Computed values

r²SCAN run on TiAgAl2 (P4/mmm, No. 123) finished: electrons per atom (filled shells, Ti 3d) = 3.0, band centre from the Fermi level (filled shells, Ti 3d) = -1.50 eV, electrons per atom (filled shells, Ag 4d) = 9.7, band centre from the Fermi level (filled shells, Ag 4d) = -6.02 eV, electrons per atom (filled shells, Al 3p) = 2.4, band centre from the Fermi level (filled shells, Al 3p) = -3.58 eV
r²SCAN run on NiZr3S6 (P-31c, No. 163) finished: volume = 19.7 Å³/atom
HSE06 run on Na2CaHgSb2 (Pmc21) finished: calculated band gap = 0.42 eV
r2SCAN+rVV10 run on Tl3UTe4 (P2/c, No. 13) finished: sizes of spin moments (with spin-orbit coupling, U) = 1.65 μB
HSE06 run on Bi3SiS6 (Cmc21) finished: calculated band gap with spin-orbit coupling = 0.00 eV
r²SCAN run on RhPtZn6 (Fmmm, No. 69) finished: permittivity at 633 nm (ε1) = -13, permittivity at 633 nm (ε2) = 14
r²SCAN run on Nb2BS (P63/mmc) finished: bulk modulus = 191 GPa
r²SCAN run on Hf2Co5B4 (Fmmm) finished: net magnetic moment = 0.00 μB/atom
r2SCAN+rVV10 run on Hg2TeI (Ima2, No. 46) finished: unscreened plasma energy of free electrons = 3.17 eV, least unscreened plasma energy over polarisations = 0.29 eV, lowest plasmon = 12.51 eV, sunlight absorbed by an opaque piece = 60 %, daylight through a 10 nm film = 61 %, width of hyperbolic range = 1.39 eV
r2SCAN+U run on K3MnRe2O9 (P-3m1, No. 164) finished: quadrupole coupling size (Re) = 19.4 MHz, highest NQR line (Re) = 5.82 MHz
r2SCAN+rVV10 run on Ca7Sb3N2 (I4/mmm) finished: interband ε2 (0.5 eV) = 17, interband ε2 (0.75 eV) = 10, interband ε2 (1 eV) = 3.1, interband ε2 (1.25 eV) = 2.6, interband ε2 (1.5 eV) = 0.68, interband ε2 (2 eV) = 0.26
r²SCAN run on Pd3Ag (Cmmm, No. 65) finished: elastic constant (C11) = 253 GPa, elastic constant (C12) = 140 GPa, elastic constant (C13) = 88.5 GPa, elastic constant (C22) = 204 GPa, elastic constant (C23) = 137 GPa, elastic constant (C33) = 256 GPa